Calculated properties

1. ordered Cd0.25Zn0.75O (space group P3m1): DFT-r2SCAN 298 K rms displacement ⟨u_c²⟩^(1/2) of cadmium atoms 0.122 Å, u_rms of Cd perpendicular to c at 298 K 0.117 Å, 298 K rms displacement ⟨u_c²⟩^(1/2) of zinc atoms 0.100 Å, u_rms of Zn perpendicular to c at 298 K 0.093 Å, 298 K rms displacement ⟨u_c²⟩^(1/2) of oxygen atoms 0.102 Å, u_rms of O perpendicular to c at 298 K 0.098 Å
2. ZrGe2 (space group Cmcm), for T = 300 K: DFT-r2SCAN median group velocity of heat-carrying phonons along the direction of highest thermal conductivity 1.9 km s⁻¹, median relaxation time τ of the heat carriers in the direction of maximum thermal conductivity 9.3 ps
3. Rb2K2BeAs2 (space group R-3m): r2SCAN+rVV10 average self-force constant of Rb 26 N/m, average self-force constant of K 24 N/m, average self-force constant of Be 137 N/m, average self-force constant of As 92 N/m
4. ZnSnSbAs (space group R3m), holes: r2SCAN+SOC (remark: The undoped crystal's own electrons and holes change the coefficient by 10 μV/K or more up to 10¹⁹ per cm³ at 300 K, up to 10²⁰ at 600 K and up to 10²⁰ at 900 K, and the second set's often at heavier doping and lower temperature too. Those values, of which some even have their sign reversed, hang on the overlap, and on giving electrons and holes the same relaxation time. r2SCAN can close a real gap. HSE06 gives these bands a gap of 0.24 eV) Seebeck coefficient S at T = 300 K and doping concentration 1e+18 cm⁻³ -31 μV/K, Seebeck coefficient S at T = 300 K and doping concentration 1e+19 cm⁻³ 73 μV/K, Seebeck coefficient S at T = 300 K and doping concentration 1e+20 cm⁻³ 74 μV/K
5. C14H10MnN6Ni (space group C2/m): r2SCAN+rVV10 and HSE06 wavenumber of the most intense infrared band 2175 cm-1, integrated IR intensity (strongest peak) 416 km/mol, sum of IR intensities 2434 km/mol, highest polar LO phonon frequency 3194 cm-1
6. Ce(SO4)2·4H2O (space group Fddd): r2SCAN+SOC (remark: The undoped crystal's own electrons and holes change the coefficient by 10 μV/K or more up to 10¹⁸ per cm³ at 900 K, and the second set's often at heavier doping and lower temperature too. Those values hang on the gap, and on giving electrons and holes the same relaxation time. r2SCAN usually makes a gap too narrow. HSE06 gives these bands a gap of 2.56 eV; The holes are so heavy that they may hop rather than move in bands, which the calculation assumes) intrinsic Seebeck coefficient at 900 K 772 μV/K
7. Li4Ba3Sn8 (space group C2/m): r2SCAN+SOC (remark: The undoped crystal's own electrons and holes change the coefficient by 10 μV/K or more up to 10²⁰ per cm³ at 300 K, up to 10²¹ at 600 K and up to 10²¹ at 900 K, and the second set's often at heavier doping and lower temperature too. Those values, of which some even have their sign reversed, hang on the overlap, and on giving electrons and holes the same relaxation time. r2SCAN can close a real gap. HSE06 gives these bands no gap) number density of carriers of each sign without doping at 300 K 3e+20 cm^-3, number density of carriers of each sign without doping at 600 K 3.4e+20 cm^-3, number density of carriers of each sign without doping at 900 K 4.2e+20 cm^-3
8. ZrF4 (space group P21/c), conduction electrons: HSE06+SOC Seebeck coefficient S at T = 600 K and doping concentration 1e+18 cm⁻³ -720 μV/K, Seebeck coefficient S at T = 600 K and doping concentration 1e+19 cm⁻³ -522 μV/K, Seebeck coefficient S at T = 600 K and doping concentration 1e+20 cm⁻³ -325 μV/K, Seebeck coefficient S at T = 600 K and doping concentration 1e+21 cm⁻³ -144 μV/K
9. LaPaN2Te (space group I4mm): DFT-r2SCAN square root of the per-axis mean-square displacement (MSD) of La at 0 K 0.032 Å, square root of the per-axis mean-square displacement (MSD) of Pa at 0 K 0.027 Å, square root of the per-axis mean-square displacement (MSD) of N at 0 K 0.055 Å, square root of the per-axis mean-square displacement (MSD) of Te at 0 K 0.041 Å
10. C2H5LiS (space group P21/c), conduction electrons: HSE06+SOC Seebeck coefficient S at T = 600 K and doping concentration 1e+18 cm⁻³ -576 μV/K, Seebeck coefficient S at T = 600 K and doping concentration 1e+19 cm⁻³ -378 μV/K, Seebeck coefficient S at T = 600 K and doping concentration 1e+20 cm⁻³ -191 μV/K, Seebeck coefficient S at T = 600 K and doping concentration 1e+21 cm⁻³ -53 μV/K
11. Rb6OBr4 (space group R-3c): r2SCAN+rVV10 average self-force constant of Rb 35 N/m, average self-force constant of O 64 N/m, average self-force constant of Br 28 N/m
12. NiCo4VS8 (space group R3m): r2SCAN+U and HSE06 stiffness coefficient c11 143 GPa, stiffness coefficient c12 62.9 GPa, stiffness coefficient c13 68.3 GPa, stiffness coefficient c22 186 GPa, stiffness coefficient c23 72.3 GPa, stiffness coefficient c33 187 GPa
13. C15 CaPd2: DFT-r2SCAN Ca-projected ⟨ω_ph⟩ 157 cm-1, Pd-projected ⟨ω_ph⟩ 129 cm-1
14. CuGa5Se8 (space group P-42m): DFT-r2SCAN vibrational free energy at 50 K 29 meV/atom, vibrational free energy at 100 K 24 meV/atom, vibrational free energy at 200 K 3 meV/atom, vibrational free energy at 298 K -29 meV/atom, vibrational free energy at 600 K -171 meV/atom, vibrational free energy at 1000 K -418 meV/atom
15. CsLi2(OH)3 (space group P21/m), holes in the valence band: HSE06+SOC (remark: The holes are so heavy that they may hop rather than move in bands, which the calculation assumes) Seebeck coefficient S at T = 300 K and doping concentration 1e+18 cm⁻³ 755 μV/K, Seebeck coefficient S at T = 300 K and doping concentration 1e+19 cm⁻³ 557 μV/K, Seebeck coefficient S at T = 300 K and doping concentration 1e+20 cm⁻³ 363 μV/K, Seebeck coefficient S at T = 300 K and doping concentration 1e+21 cm⁻³ 188 μV/K
16. CdSnAsP (space group I212121): r2SCAN+rVV10 Cd-projected ⟨ω_ph⟩ 99 cm-1, Sn-projected ⟨ω_ph⟩ 135 cm-1, As-projected ⟨ω_ph⟩ 172 cm-1, P-projected ⟨ω_ph⟩ 279 cm-1